* Pca2_1 ZrO2 (011) slab in vacuum (8 cation layers), polar axis along c, under -3% biaxial strain, 1 OH⁻ adsorbed on the positive surface and 1 H⁺ on the negative surface per 36 Å² cell: r²SCAN+rVV10 (remark: the same calculation in HSE06 missed its lab check; it may have no barrier to the lower form; sensitive to the arrangement of H; only metastable; the k-mesh can miss a band edge) ionisation energy (from the bulk band edge, polarization's positive face) 7.26 eV, ionisation energy (from the bulk band edge, polarization's negative face) 6.23 eV
* a free-standing (111) film of 2 cation layers cut from cubic (fluorite, Fm-3m) CeO2, bare: HSE06 on r²SCAN+rVV10 geometries (remark: this method missed its lab check; the k-mesh can miss a band edge) ionisation energy (from the bulk band edge, mean of both faces) 7.30 eV
* free-standing wurtzite (P6_3mc) AlN(10-10) slab with 6 cation layers, 2×1 slab, coverage of 2 NH3 per 31 Å² on each face: one-shot HSE06 on r²SCAN+rVV10 orbitals and geometries (remark: not checked against measurements; sensitive to the arrangement of H; the k-mesh can miss a band edge) ionisation energy (mean of both faces) 5.97 eV, electron affinity (mean of both faces) 1.00 eV, computed band gap (counting any surface states) 4.97 eV
* m-Hf0.5Zr0.5O2 (-101) slab in vacuum (P21/c, 8 cation layers), alternating planes of hafnium and zirconium, uptake of 3 NH3 per 35 Å² cell on each face: one-shot HSE06 on r²SCAN+rVV10 orbitals and geometries (remark: not checked against measurements; some molecules are loosely bound and turn easily; sensitive to the arrangement of H; the k-mesh can miss a band edge) ionisation energy (mean of both faces) 5.46 eV, electron affinity (mean of both faces) 0.70 eV, computed band gap (counting any surface states) 4.76 eV
* m-HfO2 (-101) slab in vacuum (P21/c, 8 cation layers), clean slab: r²SCAN+rVV10 (remark: not checked against measurements; the k-mesh can miss a band edge) ionisation energy (mean of both faces) 6.88 eV, electron affinity (mean of both faces) 2.37 eV, computed band gap (counting any surface states) 4.52 eV
* 6-cation-layer unsupported (101) slab of anatase TiO2 (space group I41/amd), 2×1 in-plane supercell, unpassivated: r²SCAN+rVV10 (remark: the same calculation in HSE06 missed its lab check; the k-mesh can miss a band edge) ionisation energy (from the bulk band edge, mean of both faces) 7.74 eV
* a free-standing (100) film of 6 cation layers cut from polar orthorhombic (Pca21) ZrO2, polar axis c, 1×2 cell, bare, doped with 2 Gd for Zr and 1 O vacancy per 51 Å² cell, dopants in the second cation layer: r²SCAN+rVV10 (remark: not checked against measurements; the doped film is only metastable; the k-mesh can miss a band edge; 4f levels left out) ionisation energy (face near the dopants) 7.18 eV, ionisation energy (far face) 7.58 eV, electron affinity (face near the dopants) 3.39 eV, electron affinity (far face) 3.79 eV, computed band gap (counting any surface states) 3.78 eV
* freestanding (210)-oriented film of rocksalt MgO (Fm-3m, 11 cation layers thick), clean slab: r²SCAN+rVV10 (remark: not checked against measurements; the k-mesh can miss a band edge) ionisation energy (mean of both faces) 5.59 eV, electron affinity (mean of both faces) 1.79 eV, computed band gap (counting any surface states) 3.81 eV
* isolated slab of 8 cation layers cleaved from bulk α-Al2O3 (corundum, R-3c) along the (0001) plane, indexed with a = 4.8 Å, b = 4.8 Å, c = 13.0 Å, coverage of 2 HF per 20 Å² on each surface: one-shot HSE06 on r²SCAN+rVV10 orbitals and geometries (remark: this method missed its lab check; sensitive to the arrangement of H; the k-mesh can miss a band edge) ionisation energy (from the bulk band edge, face with the higher vacuum level) 8.16 eV, ionisation energy (from the bulk band edge, face with the lower vacuum level) 6.67 eV
* Pca2_1 Hf0.5Zr0.5O2 (001) slab in vacuum (6 cation layers), polar axis c, Hf and Zr in alternate planes, 1×2 cell, with 2 × (OH⁻ added on the positive face and H⁺ added on the negative face), doped with 1 Ti for Hf per 53 Å² cell, dopants in the outermost cation layer at the polarization's positive face: r²SCAN+rVV10 (remark: not checked against measurements; sensitive to the arrangement of H; the k-mesh can miss a band edge) ionisation energy (polarization's positive face) 6.79 eV, ionisation energy (polarization's negative face) 5.93 eV, electron affinity (polarization's positive face) 3.18 eV, electron affinity (polarization's negative face) 2.32 eV, computed band gap (counting any surface states) 3.61 eV
* a free-standing (0001) film of 6 cation layers cut from layered hexagonal (P63/mmc) ZnO, indexed on a 3.4 × 3.4 × 4.4 Å cell, bare: one-shot HSE06 on r²SCAN+rVV10 orbitals and geometries (remark: this method missed its lab check; the k-mesh can miss a band edge) ionisation energy (from the bulk band edge, mean of both faces) 6.68 eV